{"compound": "CuAu-ordered Ga0.5Al0.5As", "space_group": "#115", "system": "pressure: 2 GPa", "method": "GFN1-xTB (tight binding)", "volume [Å³/atom]": 22.1}
{"compound": "MgZrPd2", "space_group": "#123", "method": "DFT (PBEsol)", "DOS near E_F (about ±0.2 eV) [states/eV per atom]": 0.745, "average electron speed at the Fermi level [10⁵ m/s]": 4.056, "direction-averaged Drude plasma frequency [eV]": 5.516, "intraband plasma energy for polarisation parallel to the basal plane [eV]": 5.183, "Drude ħω_p (c-axis component) [eV]": 6.129, "directionally averaged resistivity–mean free path product [10⁻¹⁶ Ω m²]": 9.030}
{"compound": "NaScO2", "space_group": "#194", "method": "DD-RSH-CAM", "calculated E_g (direct) [eV]": 7.903}
{"compound": "ordered Ga0.5Al0.5N", "space_group": "#8", "method": "r2SCANh", "calculated E_g [eV]": 4.19}